Computed values

amorphous HfO2 surface at a coverage of 6.7 F atoms per nm², surface Hf atom (bonded to 3 O, 3 F and H, and to C and Zn of the adsorbate; 2.6 Å below the adsorbate-free surface's top heavy atom) beside intact adsorbed ZnEt2, coverage 0.84 per nm² by PBEsol ΔSCF on r2SCAN+rVV10 geometries (remark: its lab check passed, but had no case like this; one small patch, and a learned potential made the glass; the surface is metastable, as it has a lower form; its calibration, in a metal, may not carry over; a bond of the surface opens; less sure for a transition metal in a compound) → Hf 4f7/2 binding energy (referenced to the vacuum level of the adsorbate-free surface, calibrated to one measured line) 22.08 eV
V_O–F pair near the SiO2/GaN heterointerface on the polar faces, 1.4 Å into the amorphous SiO2 from interface 2, the N face, (000-1), of GaN against SiO2 by HSE (remark: one site in one model) → net magnetic moment (spin only) in charge state 0 1 μ_B, shortest bond distance from the F atom, to a neighbouring Si, charge state 0 1.611 Å, IAO charge on the fluorine atom (q = 0) -0.51 e, Hirshfeld spin population of the most spin-polarized atom, Ga, charge state 0 0.59 μ_B
pristine Cu(111), C atom (bonded to 3 H and C; one of 6 alike) of intact adsorbed Mo(NtBu)2(NMe2)2, coverage 0.67 per nm² by r2SCAN ΔSCF on r2SCAN+rVV10 geometries (remark: its lab check passed, but had no case like this; the hole is probably overscreened in this small cell; a charge-transfer final state, so the main line may lie higher) → C 1s core-level binding energy (CLBE, Fermi-level reference, aligned to one measured peak) 285.23 eV
intermediate, Sn-N cleavage in SnF3-NHSn(OH)3 by H3PO4 (aq), oxidized Sn-nitride surface cluster model, 3 further explicit waters, etchant at 1 mol/L, a path on which the metal first binds the new group; at this point: with the bond whole and a new group other than water on the metal by B3LYP-D4/C-PCM → Sn–N distance to the leaving group 2.175 Å
vacancy-compensated Lu-doped Pca2₁ HfO2, Lu on 6.25% of cation sites and vacancies on 1.56% of O sites, (111) film at -2% biaxial strain, one quasi-random Hf30Lu2O63 cell, single domain, axis 1 the long one and 3 along the polarization as counted from fluorite by LDA (remark: not checked against measurements) → piezoelectric tensor component e33 -1.70 C m⁻², piezoelectric tensor component e31 -0.74 C m⁻², piezoelectric tensor component e32 -1.37 C m⁻², piezoelectric tensor component e15 -0.04 C m⁻², piezoelectric tensor component e24 0.74 C m⁻²
cyclo[C(CH2)CHCHCHCH]* → cyclo[C(CH)CHCHCHCH]* + H* on Ir(100) by harmonic transition-state theory on r2SCAN+rVV10//rev-vdW-DF2 (remark: the same calculation in rev-vdW-DF2 missed its lab check on barriers) → log10(kf/s⁻¹) at 200 °C 6.3, log10(kf/s⁻¹) at 300 °C 7.4, log10(kf/s⁻¹) at 400 °C 8.3, lg(k_rev/s⁻¹) at 300 °C, site-normalised, unit coverages 6.5, log₁₀ of the surface reaction probability per collision from the gas phase at 300 °C 0.0
a-InGaZnO4 surface at a coverage of 6.9 OH/nm², band of the antisymmetric W-O stretch of O bonded to Ga and W (mixed with the Ga-O stretch of O bonded to Ga and W; one mode per cell) at the reacting site after the step O-H* + O-WF5* → (O)2WF4* + HF (earlier: WF6 binds at O-H and loses F as HF), 1.2 nm² cell by rev-vdW-DF2 (remark: not checked against measurements; one small patch, and a learned potential made the glass; the product may have lower forms) → per-cell infrared absorption intensity for light polarized normal to the surface 8.1 km/mol
amorphous mixed oxide of indium, gallium and zinc in the atomic proportions 3:1:1, Ga atom (bonded to 5 O at 1.82 to 2.14 Å), defect-free, quenched sample 7 by r2SCAN with semicore states (remark: such values missed their lab check; a learned potential made the glass) → ⁷¹Ga C_Q -31.1 MHz
GaP (gallium monophosphide), Si_{Ga}-H_{i}, charge +1, spin 1/2, about C3v symmetry, nucleus: Si with 1 H at 1.63 Å and 3 P at 2.24 Å, part of the defect, 3.25 Å from the atom with the most spin by PBEsol on HSE06 geometries (remark: this charge is never the stable one) → Voronoi spin population of the atom 0.197 electrons
cluster of 4 Mn atoms on Al(111), unreacted with the surface by r2SCAN+rVV10 (remark: this method missed its lab check) → relative energy of the upright or heaped isomer with respect to the flat-lying isomer 0.88 eV
bare Rh(111) surface, band of the antisymmetric C-H stretch of CH3 bonded to Al (2 modes per cell) at the reacting site before the step Cl* + AlMe2* → AlMe2Cl (earlier: AlMe2Cl monomer dissociates at its bond to Cl), 1.0 nm² cell by rev-vdW-DF2 → mean internuclear distance r of the bonds taking part in the stretch 1.102 Å
attack of water that breaks the Si–Si bond of the SiGe cluster model SiF3-Si(GeH3)3 in the aqueous phase, 3 further explicit waters, in pure water, associative path by r2SCAN-D4/SMD//B3LYP-D4 (remark: this method missed its lab check) → Gibbs free energy of the reactant complex relative to the separated reactants at 25 °C 25.0 kJ mol⁻¹, Gibbs energy of activation for TS1 measured from the separated reactants (Si-O formation and H transfer, 25 °C) 52.4 kJ mol⁻¹, ΔG(INT1, adduct) at 25 °C relative to separated reactants 11.5 kJ mol⁻¹, free energy of the second transition state (Si–Si bond breaking) with respect to the isolated reactants at 25 °C 69.7 kJ mol⁻¹, Gibbs energy of the 2nd intermediate with respect to the infinitely separated reactants at 25 °C (bond ruptured, new group attached to the centre) 60.2 kJ mol⁻¹, Gibbs free energy change from the separated reactants to the product complex at 25 °C -77.8 kJ mol⁻¹
reaction Ti(N(CH3)2)2Cl2* → Ti(N(CH3)2)2Cl* + Cl* on Si/Ti-terminated Ti5Si3(0001) by rev-vdW-DF2 (remark: this method puts whole depositions too far uphill; the program warned about an electronic state) → energy change of the surface reaction, each species adsorbed on its own -1.39 eV
CuAu-I ordered In0.5Ga0.5As, Be_{Ga}-Si_{In}, In and Ga in alternate (001) planes (the real alloy is mostly random), charge 0 by r²SCAN → Q_As (Bader, single atom at r = 1.3 Å from the defect centre) -0.93 e, Bader charge of one As atom 3.1 Å from the defect center (lower value of the 2 types at that distance) -0.94 e, Bader charge of one As atom 3.1 Å from the defect center (higher value of the 2 types at that distance) -0.75 e, Bader charge of one As atom 3.2 Å from the defect center (lower value of the 2 types at that distance) -0.94 e, Bader charge of one As atom 3.2 Å from the defect center (higher value of the 2 types at that distance) -0.75 e, q_Bader(Ga) averaged over 2 atoms 3.5 Å from the defect center 0.67 e
m-zirconium(IV) oxide, C_{O}-Hf_{Zr}, charge +4, at a 3-fold site of O, C1 symmetry, local vibrational mode: the 3rd highest of 3 by PBEsol at r2SCAN's lattice (remark: its lab check passed, but had no case like this; the structure may be metastable in r2SCAN; may lie within the host's longitudinal optical band) → harmonic wavenumber 824 cm-1
Al(CH3)2Cp adsorbed on Al-terminated NiAl(100) by rev-vdW-DF2 (remark: an adsorbate's ring lies on the surface, and has nearly left its metal) → zero-point energy change on adsorption (ΔZPE) -0.08 eV, total net Bader charge summed over the adsorbate atoms -2.83 e, adsorption-induced work function change at a coverage of one adsorbate per 1.0 nm² 0.08 eV, highest harmonic vibrational frequency of the adsorbate 2999 cm-1
initially bare 4H-SiC(11-20), after adsorbing 1.9 F per nm², 1.07 nm² cell by r2SCAN+rVV10 → mean net atomic charge (Bader) of added F with 1 Si neighbors -0.88 e, average F–Si bond length of added F bonded to 1 Si 1.595 Å
H-terminated Si(110) (one H per surface Si atom), one impact of a neutral 25 eV Ar atom, incident along the normal, on a line that passes 1.30 Å from H 1.2 Å above the top and 1.31 Å from Si at the top, slab at 0 K by r2SCAN molecular dynamics (remark: one trajectory, not a mean) → Ar projectile depth at deepest penetration (from the topmost host atom, positive downward) 1.16 Å, projectile–H distance of closest approach 1.99 Å, projectile–Si distance of closest approach 1.78 Å, energy of the most energetic Si recoil in the target 3.40 eV, energy of the most energetic H recoil in the target 0.97 eV
Ru(PhEt) adsorbed on Ru(10-15) precovered with 13.3 O per nm², 1.35 nm² cell, PhEt: ethylbenzene by optB88-vdW//rev-vdW-DF2 (remark: the same calculation in rev-vdW-DF2 missed its lab check on clean surfaces; the search may have missed a lower arrangement of the layer) → energy of formation from Ru(s), CH4(g) and H2(g) 6.32 eV
CaMgSi2O6 in the amorphous state, reaction Si-O + NH3 → Si-NH2 + H-O of one molecule with one Si-O bond, at one 1.65 Å bond picked for a low product, with the attacked Si bonded to 4 O, and the leaving O to 1 Si and 2 Mg at angles of 113° and 125° to the bond by transition-state theory on r2SCAN+rVV10 (remark: not checked against measurements; a learned potential made the glass; other bonds change too; may be several orders of magnitude too high; the search is unsure in glasses with a metal; includes the molecule's move from another atom, where it may react more easily; no tunnelling or back reaction) → log10 of the reaction rate constant k in s⁻¹ at 25 °C, starting from the molecular precursor state beside the bond -25.3
amorphous In-Zn oxide (In:Zn = 2:1), Zn atom (bonded to 3 O at 1.89 to 1.94 Å), defect-free, quenched sample 3 by r2SCAN with semicore states (remark: such values missed their lab check; a learned potential made the glass) → ⁶⁷Zn quadrupolar coupling constant C_Q 53.1 MHz
the reaction MoO2I2(g) + 2 NH3(g) → Mo(s) + H2(g) + I2(g) + N2(g) + 2 H2O(g) by rev-vdW-DF2 (remark: this method missed its lab check, putting depositions too far uphill) → reaction energy (electronic) 2.28 eV, Gibbs free energy change at 200 °C for gaseous reactants and products each at 1 bar 0.86 eV, Gibbs free energy change at 300 °C for gaseous reactants and products each at 1 bar 0.62 eV, Gibbs free energy change at 400 °C for gaseous reactants and products each at 1 bar 0.38 eV
AlN (aluminium nitride), point defect Zr_{Al}, charge -1, spin 1, about C3v symmetry, nucleus: Al with 4 N at 1.83 to 1.90 Å, 3.2 Å from the atom with the most spin, mean of 6 alike by HSE (remark: the isotropic part lacks core polarization) → a_iso(²⁷Al) 9.99 MHz, ²⁷Al dipolar hyperfine coupling b (A∥ = a_iso + 2b) 0.61 MHz
gaseous Sn(NMe2)4, name: tetrakis(dimethylamido)tin (TDMASn) by G0W0@ωB97X-D3(BJ)//ωB97X-D3(BJ) → negative of the energy of occupied level 1 relative to vacuum, counted from the highest, degenerate levels grouped 7.9 eV